Calculated properties

Na₂Sn(BO₃)₂ in R3̄ by r2SCAN => density-of-states mass of conduction electrons 0.52 m_0, Nc at room temperature 9.3e+18 cm⁻³, energy separation between the two lowest conduction bands 2.40 eV, effective mass (holes) 4.8 m_0, density-of-states mass md* for holes 9.9 m_0, effective density of states at the valence band edge at room temperature 7.8e+20 cm⁻³
CoAt₂ in I4̄2d by r²SCAN+rVV10 => density-of-states mass of conduction electrons 12 m_0, Nc at room temperature 1.1e+21 cm⁻³, energy of the next same-spin conduction band above the lowest conduction band 0.00 eV, effective mass (holes) 2.3 m_0, density-of-states mass md* for holes 3.9 m_0, effective density of states at the valence band edge at room temperature 1.9e+20 cm⁻³
Ca₃Si₂As₄ in P2₁/c by r2SCAN => density-of-states mass of conduction electrons 1.4 m_0, Nc at room temperature 4e+19 cm⁻³, energy separation between the two lowest conduction bands 0.00 eV, effective mass (holes) 0.69 m_0, density-of-states mass md* for holes 0.77 m_0, effective density of states at the valence band edge at room temperature 1.7e+19 cm⁻³
CsK₂B₄PO₁₀ in P1̄ by r2SCAN => density-of-states mass of conduction electrons 0.56 m_0, Nc at room temperature 1.1e+19 cm⁻³, energy separation between the two lowest conduction bands 0.88 eV, effective mass (holes) 38 m_0, density-of-states mass md* for holes 18 m_0, effective density of states at the valence band edge at room temperature 2e+21 cm⁻³
barium strontium arsenide BaSr₂As₂ in P3̄m1 by r²SCAN+rVV10 => density-of-states mass of conduction electrons 1.6 m_0, Nc at room temperature 4.9e+19 cm⁻³, energy separation between the two lowest conduction bands 1.16 eV, effective mass (holes) 1.7 m_0, density-of-states mass md* for holes 7.8 m_0, effective density of states at the valence band edge at room temperature 5.5e+20 cm⁻³
lanthanum bismuth oxide La₁₀Bi₈O₂₇ in P1 by r2SCAN => density-of-states mass of conduction electrons 4.6 m_0, Nc at room temperature 2.5e+20 cm⁻³, energy separation between the two lowest conduction bands 0.61 eV, effective mass (holes) 2.3 m_0, density-of-states mass md* for holes 6.0 m_0, effective density of states at the valence band edge at room temperature 3.7e+20 cm⁻³
RhAsSe in Pca2₁ by r2SCAN => density-of-states mass of conduction electrons 1.2 m_0, Nc at room temperature 3.2e+19 cm⁻³, energy separation between the two lowest conduction bands 0.00 eV, effective mass (holes) 0.46 m_0, density-of-states mass md* for holes 1.9 m_0, effective density of states at the valence band edge at room temperature 6.3e+19 cm⁻³
Ti4O7 in P1 by r²SCAN+U => density-of-states mass of conduction electrons 5.1 m_0, Nc at room temperature 2.9e+20 cm⁻³, energy of the next same-spin conduction band above the lowest conduction band 0.02 eV, E_CBM(opposite spin) − E_CBM 0.05 eV, effective mass (holes) 39 m_0, density-of-states mass md* for holes 12 m_0
rubidium sodium lead fluoride Rb₂NaPbF₆ in I4/m by r2SCAN => density-of-states mass of conduction electrons 2.4 m_0, Nc at room temperature 9.5e+19 cm⁻³, effective mass (holes) 7.4 m_0, density-of-states mass md* for holes 6.8 m_0, effective density of states at the valence band edge at room temperature 4.4e+20 cm⁻³, VB1–VB2 splitting in the spin channel of the VBM 2.92 eV
HoAlTeO6 in P-31c by r2SCAN => density-of-states mass of conduction electrons 0.56 m_0, Nc at room temperature 1.1e+19 cm⁻³, energy separation between the two lowest conduction bands 0.59 eV, effective mass (holes) 3.8 m_0, density-of-states mass md* for holes 13 m_0, effective density of states at the valence band edge at room temperature 1.2e+21 cm⁻³
rubidium thallium lead fluoride RbTlPb₂F₆ in Amm2 by r2SCAN => density-of-states mass of conduction electrons 0.76 m_0, Nc at room temperature 1.7e+19 cm⁻³, energy separation between the two lowest conduction bands 0.49 eV, effective mass (holes) 1.1 m_0, density-of-states mass md* for holes 1.1 m_0, effective density of states at the valence band edge at room temperature 2.7e+19 cm⁻³
SrHCl₃ in P2₁/c by r2SCAN => density-of-states mass of conduction electrons 0.43 m_0, Nc at room temperature 7.2e+18 cm⁻³, energy separation between the two lowest conduction bands 0.30 eV, effective mass (holes) 4.8 m_0, density-of-states mass md* for holes 5.4 m_0, effective density of states at the valence band edge at room temperature 3.2e+20 cm⁻³
Mg₄NF₅ in C2/m by r2SCAN => density-of-states mass of conduction electrons 0.47 m_0, Nc at room temperature 8.1e+18 cm⁻³, energy separation between the two lowest conduction bands 3.23 eV, effective mass (holes) 1.1 m_0, density-of-states mass md* for holes 8.7 m_0, effective density of states at the valence band edge at room temperature 6.4e+20 cm⁻³
C₃₆H₃₄O₂ in P1̄ by r²SCAN+rVV10 => density-of-states mass of conduction electrons 3.4 m_0, Nc at room temperature 1.6e+20 cm⁻³, energy separation between the two lowest conduction bands 0.82 eV, effective mass (holes) 7.3 m_0, density-of-states mass md* for holes 5.5 m_0, effective density of states at the valence band edge at room temperature 3.3e+20 cm⁻³
potassium neptunium chloride KNpCl₅ in C2/c by r²SCAN+rVV10 => density-of-states mass of conduction electrons 17 m_0, Nc at room temperature 1.8e+21 cm⁻³, energy of the next same-spin conduction band above the lowest conduction band 0.06 eV, effective mass (holes) 11 m_0, density-of-states mass md* for holes 12 m_0, effective density of states at the valence band edge at room temperature 1.1e+21 cm⁻³
double perovskite Cs2AgInF6 in Fm-3m by r2SCAN => density-of-states mass of conduction electrons 0.45 m_0, Nc at room temperature 7.6e+18 cm⁻³, energy separation between the two lowest conduction bands 3.52 eV, effective mass (holes) 2.6 m_0, density-of-states mass md* for holes 12 m_0, effective density of states at the valence band edge at room temperature 1e+21 cm⁻³
C₁₆H₂₀N₂ in P2₁/c by r²SCAN+rVV10 => density-of-states mass of conduction electrons 5.5 m_0, Nc at room temperature 3.3e+20 cm⁻³, energy separation between the two lowest conduction bands 0.00 eV, effective mass (holes) 3.4 m_0, density-of-states mass md* for holes 4.1 m_0, effective density of states at the valence band edge at room temperature 2.1e+20 cm⁻³
wurtz-stannite Cu₂CdSiS₄ by r2SCAN => density-of-states mass of conduction electrons 0.24 m_0, Nc at room temperature 2.9e+18 cm⁻³, energy separation between the two lowest conduction bands 0.63 eV, effective mass (holes) 1.2 m_0, density-of-states mass md* for holes 1.4 m_0, effective density of states at the valence band edge at room temperature 4.1e+19 cm⁻³
cesium yttrium uranium sulfide Cs₂Y₂US₆ in C2/m by r²SCAN+rVV10 => density-of-states mass of conduction electrons 12 m_0, Nc at room temperature 1.1e+21 cm⁻³, energy of the next same-spin conduction band above the lowest conduction band 0.18 eV, density-of-states mass md* for holes 18 m_0, effective density of states at the valence band edge at room temperature 1.9e+21 cm⁻³, VB1–VB2 splitting in the spin channel of the VBM 0.01 eV
PtGeSe₃ in C2/m by r²SCAN+rVV10 => density-of-states mass of conduction electrons 0.41 m_0, Nc at room temperature 6.6e+18 cm⁻³, energy separation between the two lowest conduction bands 0.99 eV, effective mass (holes) 0.83 m_0, density-of-states mass md* for holes 0.92 m_0, effective density of states at the valence band edge at room temperature 2.2e+19 cm⁻³
BaPbBr₂F₂ in P4mm by r2SCAN => density-of-states mass of conduction electrons 0.45 m_0, Nc at room temperature 7.5e+18 cm⁻³, energy separation between the two lowest conduction bands 1.87 eV, effective mass (holes) 3.5 m_0, density-of-states mass md* for holes 8.2 m_0, effective density of states at the valence band edge at room temperature 5.9e+20 cm⁻³
NpPO4 in P21/c by r2SCAN => density-of-states mass of conduction electrons 34 m_0, Nc at room temperature 4.9e+21 cm⁻³, energy of the next same-spin conduction band above the lowest conduction band 0.00 eV, effective mass (holes) 41 m_0, density-of-states mass md* for holes 28 m_0, effective density of states at the valence band edge at room temperature 3.6e+21 cm⁻³
KCa₂(HPO₄)(H₂PO₄)₃·2H₂O in P1 by r2SCAN => density-of-states mass of conduction electrons 0.54 m_0, Nc at room temperature 1e+19 cm⁻³, energy separation between the two lowest conduction bands 1.03 eV, density-of-states mass md* for holes 22 m_0, effective density of states at the valence band edge at room temperature 2.5e+21 cm⁻³, energy separation between the two highest valence bands 0.04 eV
SrAg₂GeF₈ in P2/m by r2SCAN => density-of-states mass of conduction electrons 0.55 m_0, Nc at room temperature 1e+19 cm⁻³, energy separation between the two lowest conduction bands 2.94 eV, effective mass (holes) 13 m_0, density-of-states mass md* for holes 13 m_0, effective density of states at the valence band edge at room temperature 1.2e+21 cm⁻³
lithium scandium uranium selenide Li₃Sc₃USe₈ in R3̄m by r2SCAN => density-of-states mass of conduction electrons 3.8 m_0, Nc at room temperature 1.9e+20 cm⁻³, energy of the next same-spin conduction band above the lowest conduction band 0.29 eV, effective mass (holes) 0.91 m_0, density-of-states mass md* for holes 1.5 m_0, effective density of states at the valence band edge at room temperature 4.6e+19 cm⁻³
AgPb5Cl12 in C2/m by r²SCAN+rVV10 => density-of-states mass of conduction electrons 9.9 m_0, Nc at room temperature 7.9e+20 cm⁻³, energy of the next same-spin conduction band above the lowest conduction band 2.33 eV, effective mass (holes) 38 m_0, in-plane hole effective mass m*h,∥ 30 m_0, density-of-states mass md* for holes 12 m_0
Sr5Cr3O12F in P21 by r²SCAN+U => density-of-states mass of conduction electrons 4.2 m_0, Nc at room temperature 2.2e+20 cm⁻³, energy of the next same-spin conduction band above the lowest conduction band 0.00 eV, E_CBM(opposite spin) − E_CBM 0.88 eV, effective mass (holes) 37 m_0, density-of-states mass md* for holes 15 m_0
rubidium terbium holmium telluride Rb₂TbHoTe₄ in P2/m by r²SCAN+rVV10 => density-of-states mass of conduction electrons 1.2 m_0, Nc at room temperature 3.2e+19 cm⁻³, energy separation between the two lowest conduction bands 0.01 eV, effective mass (holes) 0.52 m_0, density-of-states mass md* for holes 1.0 m_0, effective density of states at the valence band edge at room temperature 2.7e+19 cm⁻³
rubidium actinium neptunium sulfide Rb₃Ac₃NpS₈ in R3̄m by r²SCAN+rVV10 => density-of-states mass of conduction electrons 7.3 m_0, Nc at room temperature 4.9e+20 cm⁻³, energy of the next same-spin conduction band above the lowest conduction band 0.02 eV, E_CBM(opposite spin) − E_CBM 0.72 eV, effective mass (holes) 2.2 m_0, density-of-states mass md* for holes 1.4 m_0
LaCr(PO4)2 in P-3 by r²SCAN+U => density-of-states mass of conduction electrons 13 m_0, Nc at room temperature 1.1e+21 cm⁻³, energy of the next same-spin conduction band above the lowest conduction band 0.00 eV, E_CBM(opposite spin) − E_CBM 0.31 eV, effective mass (holes) 4.6 m_0, density-of-states mass md* for holes 6.3 m_0
InMoO4F in C2/m by r2SCAN => density-of-states mass of conduction electrons 5.1 m_0, Nc at room temperature 2.9e+20 cm⁻³, energy separation between the two lowest conduction bands 0.35 eV, effective mass (holes) 5.6 m_0, density-of-states mass md* for holes 8.9 m_0, effective density of states at the valence band edge at room temperature 6.6e+20 cm⁻³
rubidium cadmium palladium bromide Rb₂Cd₂PdBr₈ in C2/m by r²SCAN+rVV10 => density-of-states mass of conduction electrons 7.8 m_0, Nc at room temperature 5.5e+20 cm⁻³, energy separation between the two lowest conduction bands 1.57 eV, effective mass (holes) 5.1 m_0, density-of-states mass md* for holes 9.3 m_0, effective density of states at the valence band edge at room temperature 7.2e+20 cm⁻³